Q: What does DFT-r2SCAN give for Au<sub>2</sub>Pb<sub>3</sub> (space group P6<sub>3</sub>/mmc) ((0001)-plane biaxial strain: -0.5%)?
A: The mean atomic volume is 27.0 Å3/atom.

Q: What does PET-OMAD-S (machine-learned potential) give for Sc2Al (space group P63/mmc) (+0.5% biaxial strain in the (10-10) plane)?
A: The mean atomic volume is 20.8 Å3/atom.

Q: What does PET-MAD-S 1.6 (machine-learned potential) give for Ba<sub>4</sub>AsS<sub>3</sub> (space group Pm-3m)?
A: The mean atomic volume is 34.1 Å3/atom.

Q: What does DFT-r2SCAN give for BaZn2 (space group Imma)?
A: The mean atomic volume is 25.7 Å3/atom.

Q: What does rigid-ion Morse (force field) give for Mg3MnO4 (space group Pmmm) (+0.8% biaxial strain in the (010) plane)?
A: The mean atomic volume is 10.0 Å3/atom.

Q: What does DFT-PBEsol give for YPS (space group Pnma)?
A: The mean atomic volume is 18.9 Å3/atom.

Task: estimate the DFT-HSE06 result for NaFeCr<sub>2</sub>O<sub>8</sub> (space group C2/m).
Answer: mean atomic volume 13.8 Å3/atom

Task: estimate the DFT-r2SCAN result for Ru<sub>3</sub>Co<sub>2</sub>Al<sub>5</sub> (space group R-3m) (at p = 12 GPa).
Answer: mean atomic volume 11.9 Å3/atom

Q: What does DFT-PBEsol give for Pb<sub>2</sub>Zn<sub>2</sub>SSe<sub>3</sub> (space group Cm)?
A: The mean atomic volume is 23.1 Å3/atom.

Q: What does MACE-MPA-0 (machine-learned potential) give for AgCuCdSiS4 (space group I-4)?
A: The mean atomic volume is 21.2 Å3/atom.

Q: What does GFN1-xTB (tight binding) give for NbW<sub>7</sub> (space group P4/mmm) (+1.2% uniaxial strain parallel to [110])?
A: The mean atomic volume is 16.8 Å3/atom.

Q: What does DFT-PBEsol give for Cu<sub>3</sub>NbO<sub>4</sub> (space group I-42m)?
A: The mean atomic volume is 12.1 Å3/atom.